Within transition-state theory on HSE06-D3(BJ)//r2SCAN+rVV10, the etch step (*NH)(*O)2SiF + HF(g) → (*NH)(*O)SiF2 + *OH (HF breaking the Si-O back bond; NH in place of one of the site's O neighbours) on low-cristobalite SiO₂(101) carrying 4.9 single silanol (≡Si–OH) sites per nm² (1.63 nm² cell) (remark: r2SCAN+rVV10 missed its lab check on barriers) is found to have a log₁₀ of the barrier-crossing rate (s⁻¹ per free site) from the gas phase at 25 °C and 1 Torr of -13.7, a log₁₀ of the barrier-crossing rate (s⁻¹ per free site) from the gas phase at 250 °C and 1 Torr of -6.9, a log₁₀ of the barrier-crossing rate (s⁻¹ per free site) from the gas phase at 600 °C and 1 Torr of -3.2, a log base 10 of the per-second reaction rate constant of the adsorbed species at 25 °C of -13.6, a log base 10 of the per-second reaction rate constant of the adsorbed species at 250 °C of -2.6 and a log base 10 of the per-second reaction rate constant of the adsorbed species at 600 °C of 3.2. Within transition-state theory on HSE06-D3(BJ)//r2SCAN+rVV10, the etch step *NH + HBr(g) → Br (on 1 Ga) + *NH-H (HBr splitting its H-Br bond) on F/H-terminated GaN(10-10) (one F per surface Ga, one H per surface N) (0.99 nm² cell) (remark: not checked against measurements) is found to have a log₁₀ of the barrier-crossing rate (s⁻¹ per free site) from the gas phase at 25 °C and 1 Torr of -22.5, a log₁₀ of the barrier-crossing rate (s⁻¹ per free site) from the gas phase at 250 °C and 1 Torr of -11.8, a log₁₀ of the barrier-crossing rate (s⁻¹ per free site) from the gas phase at 600 °C and 1 Torr of -6.0, a log base 10 of the per-second reaction rate constant of the adsorbed species at 25 °C of -21.1, a log base 10 of the per-second reaction rate constant of the adsorbed species at 250 °C of -7.1 and a log base 10 of the per-second reaction rate constant of the adsorbed species at 600 °C of 0.4. Within transition-state theory on r2SCAN+rVV10, the etch step (*Si)2(*SiCl)GeCl + Cl2(g) → (*Si)2GeCl2 + *SiCl2 (Cl2 breaking the Ge-Si dimer bond) on Cl-terminated Si₀.₅Ge₀.₅(100)-(2×1) surface with one Cl per dimer atom (at a site where one Ge atom starts bonded to Cl at 2.16, Si at 2.40, Si at 2.41, Si at 2.46 Å, 1.22 nm² cell) (remark: this method missed its lab check on barriers; a lower path may exist; one random arrangement of the alloy) is found to have a log10 r (r in s⁻¹ per free site) from the gas phase at 1 Torr, 25 °C of -15.3, a log10 r (r in s⁻¹ per free site) from the gas phase at 1 Torr, 250 °C of -7.9, a log10 r (r in s⁻¹ per free site) from the gas phase at 1 Torr, 600 °C of -3.8, a log10 of the kinetic constant in s⁻¹ for the adsorbed molecule passing over the barrier at 25 °C of -8.5 and a log10 of the kinetic constant in s⁻¹ for the adsorbed molecule passing over the barrier at 250 °C of 0.0. Within transition-state theory on HSE06-D3(BJ)//r2SCAN+rVV10, the reaction C2H2(g) → C2H2* (addition to dangling bonds; one C atom bonds to each site) at neighbouring atoms of two dimers in one row (bare Si and bare Si) on clean Si(001)-(2×1) (2.36 nm² cell) (remark: r2SCAN+rVV10 missed its lab check on barriers; a barrierless path may exist; a higher saddle may lie on the way; a state with two lone dangling bonds may have a lower, spin-polarized form; other bonds change too; the saddle may be that of another motion) is found to have a log10 r (r in s⁻¹ per free site), from the gas phase at 1 Torr and 800 °C of 4.6, a log10 r (r in s⁻¹ per free site), from the gas phase at 1 Torr and 1000 °C of 4.4, a log₁₀ of the first-order rate constant for crossing the barrier from the start of the path, in s⁻¹, at 400 °C of 8.0, a log₁₀ of the first-order rate constant for crossing the barrier from the start of the path, in s⁻¹, at 600 °C of 9.3, a log₁₀ of the first-order rate constant for crossing the barrier from the start of the path, in s⁻¹, at 800 °C of 10.2 and a log₁₀ of the first-order rate constant for crossing the barrier from the start of the path, in s⁻¹, at 1000 °C of 10.8. Within transition-state theory on RPBE//r2SCAN+rVV10, the reaction N-TaCl4* + NH3 → N-TaCl3(NH2)* + HCl (co-reactant's ligand exchange; following N-H* + TaCl5 → N-TaCl4* + HCl; the grafted Ta is bonded to one N of the surface; one surface proton has also moved) on β-phase Si₃N₄(0001) with surface group densities of 6.0 nm⁻² (NH₂) and 6.0 nm⁻² (NH) (1.50 nm² cell) (remark: r2SCAN+rVV10 missed its lab check on barriers; the products lie above the transition state; the saddle may be that of another motion) is found to have a log10 r (r in s⁻¹ per free site), from the gas phase at 1 Torr and 100 °C of -7.3, a log10 r (r in s⁻¹ per free site), from the gas phase at 1 Torr and 200 °C of -5.4, a log10 r (r in s⁻¹ per free site), from the gas phase at 1 Torr and 300 °C of -4.2, a log10 r (r in s⁻¹ per free site), from the gas phase at 1 Torr and 400 °C of -3.3, a log10[k(100 °C)/s⁻¹], starting from the adsorbed state of -1.2 and a log10[k(200 °C)/s⁻¹], starting from the adsorbed state of 1.5. The etch step (*Ge)3GeH + H2(g) → (*Ge)2GeH2 + *GeH (H2 breaking the Ge-Ge back bond) on Ge(111), with one H on each top Ge atom (1.25 nm² cell) was studied in transition-state theory on rev-vdW-DF2//r2SCAN+rVV10 (remark: r2SCAN+rVV10 missed its lab check on barriers), where its log₁₀ of the barrier-crossing rate (s⁻¹ per free site) from the gas phase at 25 °C and 1 Torr equals -39.6, its log₁₀ of the barrier-crossing rate (s⁻¹ per free site) from the gas phase at 250 °C and 1 Torr equals -20.6 and its log₁₀ of the barrier-crossing rate (s⁻¹ per free site) from the gas phase at 600 °C and 1 Torr equals -10.5. The reaction SiH3CH3(g) → SiH2CH3* + H* (dissociative adsorption) at the two atoms of one dimer (bare Ge and bare Ge) on clean Si₀.₇₅Ge₀.₂₅(001)-(2×1) at the in-plane lattice constant of Si (−1.0% strain) (2.36 nm² cell) was studied in transition-state theory on r2SCAN+rVV10 (remark: this method missed its lab check on barriers; one random arrangement of the alloy), where its log10 r (r in s⁻¹ per free site), from the gas phase at 1 Torr and 400 °C equals 1.1, its log10 r (r in s⁻¹ per free site), from the gas phase at 1 Torr and 600 °C equals 1.4, its log10 r (r in s⁻¹ per free site), from the gas phase at 1 Torr and 800 °C equals 1.6, its log10 r (r in s⁻¹ per free site), from the gas phase at 1 Torr and 1000 °C equals 1.8, its log10[k(400 °C)/s⁻¹], starting from the adsorbed state equals 8.0 and its log10[k(600 °C)/s⁻¹], starting from the adsorbed state equals 9.0. Within transition-state theory on RPBE//r2SCAN+rVV10, the ligand transfer F* + SiHCl(CH3)2 → Cl* + SiHF(CH3)2, which hands Cl to a top Zn atom (originally bonded to 5 F) on ZnF₂(110) surface (1.65 nm² cell) (remark: r2SCAN+rVV10 missed its lab check on barriers) is found to have a log10 r (r in s⁻¹ per free site) from the gas phase at 1 Torr, 150 °C of -10.2, a log10 r (r in s⁻¹ per free site) from the gas phase at 1 Torr, 250 °C of -8.2 and a log10 r (r in s⁻¹ per free site) from the gas phase at 1 Torr, 350 °C of -6.8. Within transition-state theory on ωB97M-V//r2SCAN+rVV10 with a CCSD(T) cluster correction, the reaction H(g) + H* → H2(g) (abstraction by a radical) at a surface C atom on H-covered diamond(001)-2×1 (1.01 nm² cell) (remark: r2SCAN+rVV10 missed its lab check on barriers) is found to have a log10 r (r in s⁻¹ per free site), from the gas phase at 1 Torr and 700 °C of 3.6, a log10 r (r in s⁻¹ per free site), from the gas phase at 1 Torr and 900 °C of 4.0 and a log10 r (r in s⁻¹ per free site), from the gas phase at 1 Torr and 1100 °C of 4.2. Within transition-state theory on rev-vdW-DF2//r2SCAN+rVV10, the etch step HF(g) → F (on 3 Rh) + H (on 3 Rh) (HF breaking its H-F bond) on pristine Rh(111) surface (0.99 nm² cell) (remark: not checked against measurements; its electronic state is in doubt; r2SCAN+rVV10's magnetism here may be an artefact) is found to have a log10 r (r in s⁻¹ per free site) from the gas phase at 1 Torr, 25 °C of -1.0, a log10 r (r in s⁻¹ per free site) from the gas phase at 1 Torr, 250 °C of 0.9, a log10 r (r in s⁻¹ per free site) from the gas phase at 1 Torr, 600 °C of 2.1, a log10 of the kinetic constant in s⁻¹ for the adsorbed molecule passing over the barrier at 25 °C of 4.7 and a log10 of the kinetic constant in s⁻¹ for the adsorbed molecule passing over the barrier at 250 °C of 7.5. The ligand transfer F* + GeCl4 → Cl* + GeFCl3, which hands Cl to a top Al atom (originally bonded to 5 F) on α-AlF₃(01-12) (CN = 5 site) (1.92 nm² cell) was studied in transition-state theory on r2SCAN+rVV10 (remark: this method missed its lab check on barriers; a lower path may exist; the products lie above the transition state), where its log10 r (r in s⁻¹ per free site) from the gas phase at 1 Torr, 150 °C equals 2.6, its log10 r (r in s⁻¹ per free site) from the gas phase at 1 Torr, 250 °C equals 2.1, its log10 r (r in s⁻¹ per free site) from the gas phase at 1 Torr, 350 °C equals 1.9, its log10 of the kinetic constant in s⁻¹ for the adsorbed molecule passing over the barrier at 150 °C equals 6.4, its log10 of the kinetic constant in s⁻¹ for the adsorbed molecule passing over the barrier at 250 °C equals 7.4 and its log10 of the kinetic constant in s⁻¹ for the adsorbed molecule passing over the barrier at 350 °C equals 8.1. Within transition-state theory on r2SCAN+rVV10, the reaction PH3(g) → PH2* + H* (dissociative adsorption) at the two atoms of one dimer (bare Si and bare Si) on clean Si(001)-2x1, one subsurface Ga just under the site (2.36 nm² cell) (remark: this method missed its lab check on barriers) is found to have a log10 r (r in s⁻¹ per free site), from the gas phase at 1 Torr and 800 °C of 4.7 and a log10 r (r in s⁻¹ per free site), from the gas phase at 1 Torr and 1000 °C of 4.4.